compound & space group & system & theory & remark & energy released on relaxing charge state +1 from the equilibrium geometry of charge state 0 to its own [eV] & HR factor, q = +1, starting at the q = 0 geometry & 1D effective phonon energy ħΩ, charge +1, +1/0 CCD [meV] & energy released on relaxing charge state 0 from the equilibrium geometry of charge state +1 to its own [eV] & HR factor, q = 0, starting at the q = +1 geometry & 1D effective phonon energy ħΩ, charge 0, +1/0 CCD [meV] \\
\hline
InGaZnO4 & P2/m & substitutional Se on the O site, ordered cation arrangement, at the O site with 1 Ga and 3 In nearest neighbours, mean distance 2.15 Å, net magnetization 1 μB in charge state +1 and 0 μB in charge state 0, metastable structure in charge state +1 & DD-r²SCAN & one charge is never the lowest (negative U); such values missed their lab check & 0.78 & 26 & 23 & 1.02 & 31 & 27 \\